First-principles data

a free-standing (101) film of 8 cation layers cut from polar orthorhombic (Pca21) HfO2, polar axis c, with 1 × (O replaced by N on the positive face and O replaced by F on the negative face) per 36 Å² cell
functional: one-shot HSE06 on r2SCAN+rVV10 orbitals and geometries
remark: this method missed its lab check; the k-mesh can miss a band edge
depth of the bulk valence band maximum below the vacuum level of the positive polar face: 7.62 eV
bulk-referenced ionization potential of the negatively polarized surface: 8.34 eV

SiH3NMe2 adsorbate on the bare Ta(110) surface, coverage 0.81 per nm², reacted: split into SiC2H6N (on Ta) and 3 × H (on Ta), 2 Si-H and 1 C-H bonds opened
functional: rev-vdW-DF2
remark: the same calculation in r2SCAN+rVV10 missed its lab check; other products may be lower
ΔE_ads, reactive, from the gas phase (exothermic < 0): -4.76 eV

the gas-phase dissociative electron attachment e⁻ + TiCpH2 → TiH2⁻ + Cp
functional: CCSD(T)//ωB97X-D3(BJ)
remark: not checked against measurements; a ground state's spin is unsure
0 K thermochemical limit for the reaction: 3.84 eV

α-quartz SiO₂ (P3₂21, no. 154), complex formed by H at an interstitial site and H at an interstitial site, charge -1, spin 1/2, about C2 symmetry, nucleus: O with 2 Si at 1.60 to 1.61 Å, 2.4 Å from the atom with the most spin, mean of 2 alike
functional: HSE
remark: this charge is never the stable one
PAW-sphere p spin population of the atom: 0.005 electrons

the aqueous cleavage of the Si-N bond of Si(OH)3-N(SiH3)2 (a cluster model of silicon nitride) by HCl, 3 further explicit waters, etchant at 1 mol/L, its parts already together, direct path with no adduct
functional: ωB97M-V/C-PCM//B3LYP-D4
remark: this method missed its lab check; ωB97M-V's Si-N barriers are far below those from measured etch rates
ΔG‡ at 25 °C (maximum rise in G from the reactants or any prior minimum): 50.5 kJ mol⁻¹
log₁₀(k_TST/s⁻¹) per bond (25 °C, [preassociated etchant] = 1 M): 3.9

bare molybdenum(110), reaction Hhfac → C5HF6O2* + H* (by C-H scission; Hhfac = hexafluoroacetylacetone (enol)), 1.12 nm² supercell
functional: optB88-vdW//r2SCAN+rVV10
remark: not checked against measurements
reaction energy before product desorption, relative to the separated reactants, with the surface annealed: -3.42 eV

Si2N2O (Cmc21), F on O's site next to interstitial H, charge -2
functional: r²SCAN
remark: such values missed their lab check
ΔE_B(N 1s) w.r.t. perfect bulk (initial-state approx., 1 atom, 3.7 Å from defect center): -1.39 eV
ΔE_B(O 1s) w.r.t. perfect bulk (initial-state approx., 1 atom, 3.9 Å from defect center): -1.14 eV

low-density amorphous InGaZnO₄ (4.75 g/cm³), O atom (bonded to 1 In and 2 Ga at 1.86 to 2.23 Å), defect-free, melt-quenched sample 2
functional: r2SCAN with semicore states
remark: such values missed their lab check; a learned potential made the glass
¹⁷O quadrupolar coupling constant C_Q: 4.14 MHz

β-Si₃N₄ (P6₃/m, no. 176), complex formed by a substitutional Ge impurity at the Si site and a N vacancy, on N bonded to 3 Si at 1.74 Å on average, magnetization 1 μB per cell at charge -2 and 0 μB per cell at charge -3, not the lowest-energy form at charge -2
functional: r²SCAN
remark: it has rearranged away from the named sites
mass-weighted lattice relaxation ΔQ between the -2 and -3 charge states: 2.55 amu^½ Å
largest single-atom relaxation between charge states -2 and -3: 0.25 Å

amorphous In-Ga-Zn oxide (In:Ga:Zn = 5:1:6), O atom (neighbours Zn at 1.95 Å (which has 4 O), In at 2.10 Å (4 O), In at 2.14 Å (5 O); 2.85 Å from the defect) at an O vacancy (charge +1; the missing O was bonded to 3 In and 1 Zn; nearest metals Zn at 1.8 Å, In at 2.3 Å, In at 2.5 Å, In at 2.8 Å and In at 2.9 Å)
functional: HSE06 on r2SCAN geometries
remark: a learned potential made the glass; it may ionize in a larger cell; this form is never the stable one in HSE06
s-channel spin population in the atom's projector augmented-wave sphere: 0.008 electrons
atomic p spin population (PAW sphere): 0.059 electrons

amorphous Ga-Zn oxide (Ga:Zn = 2:1), O atom (bonded to 2 Ga and 1 Zn; 3.21 Å from the defect) at interstitial H (charge -1; as H on metal; nearest metals Zn at 1.6 Å, Zn at 1.7 Å, Zn at 2.4 Å, Zn at 2.8 Å and Ga at 3.5 Å)
functional: r²SCAN
remark: not checked against measurements; a learned potential made the glass; usually not the lowest form at this charge; includes a lasting rearrangement of the glass; without the cell's charged background, about 0.2 eV higher per unit of positive charge; with the core hole its sign may differ
O 1s binding energy shift in the initial-state approximation, relative to the O mean in the pristine film: 0.23 eV
ΔE_B(O 1s, initial state) with respect to the same site in the defect-free cell: -0.01 eV

one Cr atom on free-standing pristine monolayer 1H-MoS2, at the transition state for passing through
functional: r2SCAN+rVV10
E_def(sheet): 4.84 eV

In adatom on a free-standing 1T-ZrS₂ monolayer containing a single top-layer S vacancy
functional: r2SCAN+rVV10
remark: not checked against measurements; the saddle is unconfirmed
E_a for penetration of the sheet from above, from the landing site: 3.38 eV
through-layer migration barrier for an atom landing on the lower face, relative to its landing site: 3.34 eV

H-terminated Si(111) surface, one H atop each top Si atom, after F substitution of 7.8 H nm⁻², 1.15 nm² surface cell
functional: HSE06//r2SCAN+rVV10
remark: r2SCAN+rVV10 missed its lab check on level shifts
E_vac(modified) − E_vac(unmodified), each relative to the potential deep in the slab: 2.04 eV

4H-SiC(0001) with a monolayer of H (one on each outermost Si atom), etch step (*C)3SiH + HF(g) + HF(g) → (*C)3SiF + HF(g) + H2(g) (HF replacing H, with a second HF as the proton's relay), 0.98 nm² surface cell
functional: HSE06-D3(BJ)//r2SCAN+rVV10 with a ωB97M-V cluster correction
remark: not checked against measurements; on the hexagonally stacked one of this polytype's two terraces
coadsorption energy E_coads of both reactant molecules (negative = bound): -0.41 eV
energy of the separated products relative to the separated reactants: -1.29 eV
energy of the adsorbed products relative to the separated reactants: -1.57 eV
energy required to desorb both gaseous products: 0.28 eV

amorphous InGaZnO_x (In/Ga/Zn molar ratio 1/1/2), O atom (bonded to 1 Ga and 2 Zn; 3.16 Å from the defect) at interstitial H (charge -1; as a hydroxyl; nearest metals Zn at 2.5 Å, Zn at 2.6 Å, Ga at 2.9 Å, In at 3.4 Å and Ga at 3.5 Å)
functional: r²SCAN
remark: such values missed their lab check; a learned potential made the glass; metals trap two of the electrons, and in HSE06 such forms are almost never as stable as charge +1; the sign means little, as η is near 1
¹⁷O quadrupolar coupling constant C_Q: -4.40 MHz
EFG tensor asymmetry: 0.99